A magnesium dopant on a molybdenum site (Mg(Mo)) in 2H-MoTe₂ (P6₃/mmc) was studied in r²SCAN+rVV10, where its distance from the Mg atom to its nearest neighbour, Te (charge +1) equals 2.79 Å, its displacement of the Mg atom from the lattice site (charge +1) equals 0.28 Å, its distance from the Mg atom to its nearest neighbour, Te (charge -2) equals 2.81 Å and its displacement of the Mg atom from the lattice site (charge -2) equals 0.07 Å.